Compound, Symmetry, Method, Result
SrPaO2N, I4/mcm, r2SCAN meta-GGA, per-atom electron population of the occupied Pa(6d) states 1.8; normalized first moment of the occupied Pa 6d projected density of states about the VBM -3.93 eV; per-atom electron population of the occupied Pa(5f) states 1.6; normalized first moment of the occupied Pa 5f projected density of states about the VBM -2.45 eV; per-atom electron population of the occupied O(2p) states 4.8; normalized first moment of the occupied O 2p projected density of states about the VBM -3.66 eV
MnS4Te, P2/m, r2SCAN+rVV10, mean atoms-in-molecules (AIM) basin volume for Mn 9.4 Å³; mean atoms-in-molecules (AIM) basin volume for Te 19.0 Å³; mean atoms-in-molecules (AIM) basin volume for S 24.7 Å³
Nb2PdRh, P4/mmm, r2SCAN meta-GGA, nearest-neighbour Nb–Rh distance 2.77 Å; shortest Pd–Pd bond length 2.82 Å
AgLaSn, P6_3/mmc, r2SCAN meta-GGA, ⟨ε2^inter⟩ (800–2500 nm) 24
Ce2Br5F2, Cmmm, r2SCAN+U, Ce 5d projected DOS at the Fermi level (states/eV per Ce atom) 0.011; Ce 4f projected DOS at the Fermi level (states/eV per Ce atom) 3.75; Br 4p projected DOS at the Fermi level (states/eV per Br atom) 0.16; F 2p projected DOS at the Fermi level (states/eV per F atom) 0.001
O10P2Ti2V, P2_1/c, r2SCAN+U shifted to the HSE06 gap, long-wavelength refractive index 2.07; high-frequency relative permittivity 4.27; refractive index n (λ = 589 nm) 2.46; static electronic birefringence 0.246; Δn(589 nm) 0.199; photon energy at which the direct absorption coefficient reaches 1 μm⁻¹ 1.87 eV
C12H15N3O7S, P21, r2SCAN+rVV10, average volume per atom 8.9 A^3/atom
Cu2Sc2Si3, Cmcm, r2SCAN meta-GGA, elastic stiffness constant C11 219 GPa; elastic stiffness constant C12 59.0 GPa; elastic stiffness constant C13 79.2 GPa; elastic stiffness constant C22 254 GPa; elastic stiffness constant C23 74.8 GPa; elastic stiffness constant C33 226 GPa
AuIn6Sr2, P-3m1, r2SCAN meta-GGA, elastic stiffness constant C11 63.4 GPa; elastic stiffness constant C12 34.0 GPa; elastic stiffness constant C13 39.3 GPa; elastic stiffness constant C33 68.1 GPa; elastic stiffness constant C44 18.7 GPa; elastic stiffness constant C14 -2.6 GPa
Al5Co4Fe, P4/mmm, r2SCAN meta-GGA, ρλ figure of merit along the worst transport axis 25.4 ×10⁻¹⁶ Ω m²
O3VZn, Pnma, r2SCAN+U, density-of-states mass of conduction electrons 2.3 m₀; effective density of states in the conduction band at 300 K 8.8e+19 cm^-3; splitting between the lowest CB and the next like-spin CB 0.55 eV; hole eff. mass 3.3 m₀; density-of-states mass md* for holes 5.0 m₀; NV (300 K) 2.8e+20 cm^-3
Br8Li2PaPb, P-1, r2SCAN+rVV10 shifted to the HSE06 gap, refractive index n at 32° from [010] (λ = 589 nm) 1.83; index of refraction at 589 nm for light polarized 35° from the c-axis 1.89; 589 nm refractive index along an indicatrix axis inclined at 49° to a 1.91
Br4Cs2F2Ti, C2/m, r2SCAN+rVV10, electron effective mass along [010] 1.8 m₀; effective mass of electrons at an angle of 2° to the crystallographic a axis 25 m₀
Ni31Si12, P321, r2SCAN meta-GGA, elastic stiffness constant C11 340 GPa; elastic stiffness constant C12 182 GPa; elastic stiffness constant C13 158 GPa; elastic stiffness constant C33 333 GPa; elastic stiffness constant C44 65.8 GPa; elastic stiffness constant C14 -2.0 GPa
Cr3TeBr7, P3m1, r2SCAN+U+rVV10, ⟨q_Bader⟩(Cr) 1.36 e; ⟨q_Bader⟩(Te) -0.31 e; ⟨q_Bader⟩(Br) -0.54 e
I6Na2Se, R-3, r2SCAN+rVV10, effective mass of electrons in the (001) plane 2.8 m₀; effective mass of electrons along the crystallographic c axis 0.90 m₀